According to PBEsol, Zr3Rh2In3 (P-62m) has a resistivity at 300 K of 30.4 μΩ cm.